Computed values

binary-encounter-Bethe (BEB) theory on G0W0 levels//ωB97X-D3(BJ) predicts that gaseous NiF (name: nickel monofluoride) (remark: not checked against measurements) has a total electron-impact ionization cross section at 10 eV of 0.0735 Å², a total electron-impact ionization cross section at 12 eV of 0.387 Å², a total electron-impact ionization cross section at 15 eV of 1.08 Å², a total electron-impact ionization cross section at 20 eV of 2.17 Å², a total electron-impact ionization cross section at 30 eV of 3.65 Å² and a total electron-impact ionization cross section at 50 eV of 5.12 Å².